Simulation summary

We ran PBE0-D3(BJ)//ωB97X-D3(BJ) on the reaction AlFCl(g) + e⁻ → AlCl⁺(g) + F⁻(g) + e⁻ (remark: not checked against measurements) and found that its thermochemical threshold at 0 K is 10.51 eV. When the gas-phase dissociative electron attachment e⁻ + Hf(OH) → Hf + OH⁻ is calculated with B2GP-PLYP-D3(BJ)//ωB97X-D3(BJ) (remark: not checked against measurements; an atom's spin-orbit lowering may be too small), the thermochemical threshold at 0 K is 3.94 eV. When the gas-phase dissociative ionization e⁻ + Ir(allyl)(CO) → Ir(CO)⁺ + allyl + 2 e⁻ is calculated with B2GP-PLYP-D3(BJ)//ωB97X-D3(BJ) (remark: not checked against measurements), the thermochemical threshold at 0 K is 11.90 eV. When the gas-phase ion-pair formation e⁻ + Mo(CO)4(PMe3) → Mo(CO)3(PMe3)⁻ + CO⁺ + e⁻ is calculated with PBE0-D3(BJ)//ωB97X-D3(BJ) (remark: not checked against measurements), the thermochemical threshold at 0 K is 14.72 eV. When the gas-phase dissociative ionization e⁻ + NiF(acac) → NiF + acac⁺ (rearranged) + 2 e⁻ (acac: acetylacetonato) is calculated with ωB97M-V//ωB97X-D3(BJ) (remark: not checked against measurements), the thermochemical threshold at 0 K is 12.47 eV. When the gas-phase dissociative ionization e⁻ + iBu → Me2C=CH2 + H⁺ + 2 e⁻ (parent molecule: isobutyl radical) is calculated with r2SCAN-D4//ωB97X-D3(BJ) (remark: not checked against measurements), the thermochemical threshold at 0 K is 15.04 eV. We ran r2SCAN-D4//ωB97X-D3(BJ) on the gas-phase dissociative ionization e⁻ + HfCp(OH)3 → HfCp(OH)2 + OH⁺ + 2 e⁻ (remark: not checked against measurements) and found that its thermochemical threshold at 0 K is 18.23 eV. We ran CCSD(T)//ωB97X-D3(BJ) on the gas-phase dissociative ionization e⁻ + AsHMe → AsH⁺ + CH3 + 2 e⁻ (remark: not checked against measurements) and found that its thermochemical threshold at 0 K is 11.98 eV. We ran ωB97M-V//ωB97X-D3(BJ) on the gas-phase dissociative ionization e⁻ + SnH2(OH2) → SnH(OH2) + H⁺ + 2 e⁻ (remark: not checked against measurements) and found that its thermochemical threshold at 0 K is 16.20 eV. When the gas-phase dissociative ionization e⁻ + HfEt(NMe2)3 → Hf(NMe2)3 + C2H5⁺ + 2 e⁻ is calculated with r2SCAN-D4//ωB97X-D3(BJ) (remark: not checked against measurements), the thermochemical threshold at 0 K is 11.23 eV. When the gas-phase dissociative ionization e⁻ + SiH3(iPr) → SiH2(iPr) + H⁺ + 2 e⁻ is calculated with ωB97M-V//ωB97X-D3(BJ) (remark: not checked against measurements), the thermochemical threshold at 0 K is 17.41 eV. We ran CCSD(T)//ωB97X-D3(BJ) on the Ru(CO)2⁺ + PH3 + 2e⁻ channel in electron ionization of gas-phase Ru(CO)2(PH3) (remark: not checked against measurements) and found that its thermochemical threshold at 0 K is 9.06 eV. We ran ωB97M-V//ωB97X-D3(BJ) on the gas-phase dissociative electron attachment e⁻ + SnH3(NEt2) → SnH3 + NEt2⁻ (remark: not checked against measurements) and found that its thermochemical threshold at 0 K is 1.83 eV. We ran CCSD(T)//ωB97X-D3(BJ) on the gas-phase dissociative electron attachment e⁻ + PH2(NHtBu) → PH2⁻ + NHtBu (remark: not checked against measurements) and found that its thermochemical threshold at 0 K is 1.82 eV. When gas-phase negative ion formation via e⁻ + RuHCl → RuH⁻ + Cl is calculated with ωB97M-V//ωB97X-D3(BJ) (remark: not checked against measurements; a ground state's spin is unsure; spin-contaminated), the thermochemical threshold at 0 K is 2.79 eV. When the gas-phase ion-pair formation e⁻ + RhCp(NMe3) → RhCp⁻ + NMe3⁺ + e⁻ is calculated with B2GP-PLYP-D3(BJ)//ωB97X-D3(BJ) (remark: not checked against measurements), the thermochemical threshold at 0 K is 8.35 eV.